Compound & Space group & System & Functional & Remark & Result \\
\hline
SiGe & I-4m2 & - & SCAN & - & D(E) averaged from about 0.2 eV below to about 0.2 eV above E$_{F}$ 0.346 states/eV per atom; Fermi velocity averaged over the Fermi surface 13.87 10⁵ m/s \\
Zr5CN4 & R-3m & at 2 GPa & LDA & - & D(E) averaged from about 0.2 eV below to about 0.2 eV above E$_{F}$ 0.319 states/eV per atom \\
trigonal Al$_{2}$TiHf$_{3}$C$_{2}$ & P3m1 & biaxially strained by +1.5% in the (10$\bar{1}$0) plane & PBEsol & - & D(E) averaged from about 0.2 eV below to about 0.2 eV above E$_{F}$ 0.320 states/eV per atom; energy relative to the unstrained structure 6.524 meV per atom; average in-plane stress (tensile positive) 4.525 GPa \\
cubic Rb$_{2}$TeBrF$_{6}$ & Fm$\bar{3}$m & - & r2SCAN & - & D(E) averaged from about 0.2 eV below to about 0.2 eV above E$_{F}$ 0.388 states/eV per atom \\
orthorhombic Sn$_{2}$CuPt & Pnnm & biaxially strained by +1.5% in the (001) plane & LDA & - & D(E) averaged from about 0.2 eV below to about 0.2 eV above E$_{F}$ 0.385 states/eV per atom \\
NbRh & Pmma & +1.5% shear strain between [010] and [100] & r2SCAN & - & D(E) averaged from about 0.2 eV below to about 0.2 eV above E$_{F}$ 0.947 states/eV per atom; Fermi velocity averaged over the Fermi surface 4.194 10⁵ m/s; energy relative to the unstrained structure 0.605 meV per atom; shear stress τ 0.829 GPa \\
tetragonal Zr$_{2}$N & P4$_{2}$/mnm & biaxially strained by -1.5% in the (001) plane & PW91 & - & D(E) averaged from about 0.2 eV below to about 0.2 eV above E$_{F}$ 0.522 states/eV per atom \\
face-centered cubic elemental silver & - & at p = 3 GPa & WC & - & D(E) averaged from about 0.2 eV below to about 0.2 eV above E$_{F}$ 0.259 states/eV per atom; Fermi velocity averaged over the Fermi surface 14.32 10⁵ m/s \\
δ′-NbN & P63/mmc & started as NiAs type & r2SCAN & - & D(E) averaged from about 0.2 eV below to about 0.2 eV above E$_{F}$ 0.281 states/eV per atom; Fermi velocity averaged over the Fermi surface 4.813 10⁵ m/s \\
Ba2ZrNbO6 & P4/mmm & - & PBE & - & D(E) averaged from about 0.2 eV below to about 0.2 eV above E$_{F}$ 0.234 states/eV per atom \\
orthorhombic Ti2MoWCN & Imm2 & - & LDA (VWN) & - & D(E) averaged from about 0.2 eV below to about 0.2 eV above E$_{F}$ 0.819 states/eV per atom \\
W3Ge2Si4 & Cm & +2.25% biaxial strain in the (100) plane, other dimensions held & LAK & doubtful & D(E) averaged from about 0.2 eV below to about 0.2 eV above E$_{F}$ 0.087 states/eV per atom \\
Ag5AuSn2 & Pm & on the lattice of Ag5CuSn2 & r2SCAN & - & D(E) averaged from about 0.2 eV below to about 0.2 eV above E$_{F}$ 0.251 states/eV per atom \\
CuSbCl2I2 & P3m1 & at 3 GPa & PBEsol & - & D(E) averaged from about 0.2 eV below to about 0.2 eV above E$_{F}$ 0.511 states/eV per atom \\
cubic TaNb & Pm$\bar{3}$m & - & rSCAN & - & D(E) averaged from about 0.2 eV below to about 0.2 eV above E$_{F}$ 1.427 states/eV per atom; Fermi velocity averaged over the Fermi surface 5.498 10⁵ m/s \\
NbMoN2 & P-6m2 & - & PBE & - & D(E) averaged from about 0.2 eV below to about 0.2 eV above E$_{F}$ 0.419 states/eV per atom \\